DFT results

When polar orthorhombic (Pca21) Hf0.5Zr0.5O2 with V on 6.25% of the cation sites and N on 3.12% of the anion sites (stress-free, one quasi-random Hf15Zr15V2O62N2 cell, uniform polarization reversal with oxygen crossing the cation planes, through Pbcm) is calculated with LDA (remark: the same calculation in r2SCAN+rVV10 missed its lab check; real films switch at far lower fields), the intrinsic coercive field from max. dE/dP along the path, forward switching is 15.9 MV/cm and the homogeneous-switching coercive field from the path's steepest slope, backward is 16.3 MV/cm.